| crystal | symmetry | system | functional | remark | Δω_harm (²⁸Si→³⁰Si at defect Si) [cm⁻¹] |
|---|---|---|---|---|---|
| wurtzite GaN | P63mc | Mn on Ga's site next to Si on Ga's site, charge 0, Cs symmetry, local vibrational mode: the 7th highest of 8, in a phonon gap | r²SCAN | its lab check passed, but had no case like this | -5.9 |